Q: What does DFT (LDA) give for SnSSe (P3m1, #156) (in the unit cell of GeSSe)?
A: The stiffness matrix element C33 is 84.57 GPa, the stiffness matrix element C44 is 17.41 GPa and the νH is 0.306.

Q: What does optB88-vdW give for YScAlN3 (P3m1, #156)?
A: The stiffness matrix element C33 is 418.3 GPa and the stiffness matrix element C44 is 113.2 GPa.

Q: What does DFT-PBE give for wurtzite MgSe (P63mc)?
A: The stiffness matrix element C33 is 69.26 GPa, the stiffness matrix element C44 is 14.70 GPa, the νH is 0.343, the longitudinal sound velocity vl (polycrystalline) is 4.569 km/s, the vt (polycrystal) is 2.233 km/s and the Debye characteristic temperature from elastic data is 249.3 K.

Q: What does optB88-vdW give for Ruddlesden-Popper Ba2ZrO4?
A: The stiffness matrix element C33 is 192.1 GPa and the stiffness matrix element C44 is 39.33 GPa.

Task: estimate the DFT-PBEsol result for LaAl2N3 (P-3m1, #164).
Answer: stiffness matrix element C33 459.9 GPa and stiffness matrix element C44 65.68 GPa

Q: What does GFN1-xTB (tight binding) give for PbGe7 (I-42m, #121)?
A: The stiffness matrix element C33 is 93.65 GPa and the stiffness matrix element C44 is 34.64 GPa.

Task: estimate the PBE+D3 result for wurtzite ZnTe.
Answer: stiffness matrix element C33 96.37 GPa and stiffness matrix element C44 18.62 GPa

Task: estimate the DFT-PBEsol result for BaSrTi2O6 (P4/mmm, #123) (in the unit cell of BaCaTi2O6).
Answer: stiffness matrix element C33 362.6 GPa, stiffness matrix element C44 116.8 GPa, νH 0.247, longitudinal sound velocity vl (polycrystalline) 7.879 km/s, vt (polycrystal) 4.564 km/s and Debye characteristic temperature from elastic data 658.7 K

Task: estimate the DFT (LDA) result for AgNO3 (R-3c, #167) (in the unit cell of NaNO3).
Answer: stiffness matrix element C33 66.41 GPa and stiffness matrix element C44 19.14 GPa

Q: What does DFT-PBEsol give for SiC (P6_3/mmc, #194)?
A: The stiffness matrix element C33 is 524.5 GPa and the stiffness matrix element C44 is 99.79 GPa.

Task: estimate the DFT-PBEsol result for TaN (I4_1md, #109).
Answer: stiffness matrix element C33 707.7 GPa, stiffness matrix element C44 249.8 GPa, νH 0.202, longitudinal sound velocity vl (polycrystalline) 6.901 km/s, vt (polycrystal) 4.218 km/s and Debye characteristic temperature from elastic data 630.1 K

Task: estimate the DFT-PBE result for NaHgSc2Te4 (P4/mmm, #123).
Answer: stiffness matrix element C33 88.00 GPa, stiffness matrix element C44 14.70 GPa, νH 0.309, longitudinal sound velocity vl (polycrystalline) 3.564 km/s, vt (polycrystal) 1.875 km/s and Debye characteristic temperature from elastic data 205.9 K

Q: What does DFT-PBEsol give for CdZnSe2 (P3m1)?
A: The stiffness matrix element C33 is 106.3 GPa and the stiffness matrix element C44 is 15.96 GPa.

Q: What does DFT-PBE give for Mo6Cr7 (R-3m, #166)?
A: The stiffness matrix element C33 is 403.2 GPa and the stiffness matrix element C44 is 69.99 GPa.

Q: What does DFT-r2SCAN give for Ta2WN3 (R32)?
A: The stiffness matrix element C33 is 797.3 GPa, the stiffness matrix element C44 is 186.2 GPa, the νH is 0.256, the longitudinal sound velocity vl (polycrystalline) is 6.559 km/s, the vt (polycrystal) is 3.756 km/s and the Debye characteristic temperature from elastic data is 566.3 K.

Task: estimate the DFT-PBE result for LiSr3NbO6 (R-3c).
Answer: stiffness matrix element C33 172.9 GPa, stiffness matrix element C44 40.47 GPa, νH 0.280, longitudinal sound velocity vl (polycrystalline) 5.653 km/s, vt (polycrystal) 3.123 km/s and Debye characteristic temperature from elastic data 425.9 K

Q: What does DFT-PBEsol give for HfSF2 (P4/mmm)?
A: The stiffness matrix element C33 is 340.8 GPa, the stiffness matrix element C44 is 24.55 GPa, the νH is 0.297, the longitudinal sound velocity vl (polycrystalline) is 5.708 km/s, the vt (polycrystal) is 3.066 km/s and the Debye characteristic temperature from elastic data is 372.2 K.

Task: estimate the DFT-PBEsol result for GaAl2P3 (P3m1).
Answer: stiffness matrix element C33 168.9 GPa and stiffness matrix element C44 42.25 GPa

Task: estimate the PBE+D3(BJ) result for SnPtSe4 (P-3m1, #164) (in the unit cell of SnPtS4).
Answer: stiffness matrix element C33 84.40 GPa, stiffness matrix element C44 28.04 GPa and νH 0.345

In experiments on CdIn2S4 (phase not stated), the Debye temperature is 415 K (140 K, calorimetric, effective value from heat capacity at this temperature).
Task: estimate the DFT-r2SCAN result for CdIn2S4 (I-4, #82).
Answer: stiffness matrix element C33 46.33 GPa, stiffness matrix element C44 24.80 GPa, νH 0.285, longitudinal sound velocity vl (polycrystalline) 3.552 km/s, vt (polycrystal) 1.947 km/s and Debye characteristic temperature from elastic data 217.7 K

Q: What does GFN1-xTB (tight binding) give for NbMo3S4Se4 (P3m1, #156)?
A: The stiffness matrix element C33 is 92.40 GPa and the stiffness matrix element C44 is 4.51 GPa.

Q: What does DFT-PBEsol give for KNaTa2O6 (P4/mmm)?
A: The stiffness matrix element C33 is 462.8 GPa and the stiffness matrix element C44 is 84.90 GPa.

Q: What does PBE+D3(BJ) give for InS (R3m)?
A: The stiffness matrix element C33 is 35.57 GPa, the stiffness matrix element C44 is 11.67 GPa and the νH is 0.259.

Q: What does DFT-PBE give for Bi2O2Se (I4/mmm, #139)?
A: The stiffness matrix element C33 is 113.9 GPa and the stiffness matrix element C44 is 9.45 GPa.